Q: What does r2SCAN meta-GGA give for Fe2CoAuN [P4/mmm, no. 123]?
A: The unscreened plasma frequency is 3.58 eV, the root-mean-square Fermi velocity is 2.87 ×10⁵ m/s, the interconnect figure of merit ρλ is 13.7 ×10⁻¹⁶ Ω m², the lowest Drude plasma frequency is 3.44 eV, the plasma frequency along the direction where it is highest is 3.64 eV and the resistivity × MFP along the best axis is 13.6 ×10⁻¹⁶ Ω m².

Task: estimate the r2SCAN+rVV10 result for Pd4AuTe8 [R-3m, no. 166].
Answer: unscreened plasma frequency 3.63 eV, root-mean-square Fermi velocity 5.32 ×10⁵ m/s, interconnect figure of merit ρλ 21.0 ×10⁻¹⁶ Ω m², lowest Drude plasma frequency 3.63 eV, plasma frequency along the direction where it is highest 3.65 eV and resistivity × MFP along the best axis 20.6 ×10⁻¹⁶ Ω m²